Calculated properties

amorphous SiO2 with 4.1 OH per nm², (cyclopentadienyl)tris(dimethylamido)hafnium adsorbed on a full inhibitor layer of acetic acid (bound by AcOH + OH* → C2H3O2* + H2O; 3.4 per nm²), less one molecule per cell,, 1.45 nm² cell, gas at 10 Pa
functional: transition-state theory on r²SCAN+rVV10
remark: not checked against measurements; one patch of a glass that a learned potential made; the slab has a lower form; with estimated vibrations
log10(θ) at adsorption-desorption equilibrium for the intact molecule, 250 °C, reactions ignored: -7.2

β-Si3N4(0001) with 6.0 OH and 6.0 NH per nm², RuO4 adsorbed, 1.50 nm² cell, gas at 10 Pa
functional: transition-state theory on rev-vdW-DF2//r²SCAN+rVV10
remark: not checked against measurements; the slab has a lower form
log10(θ) at adsorption-desorption equilibrium for the intact molecule, 250 °C, reactions ignored: -9.0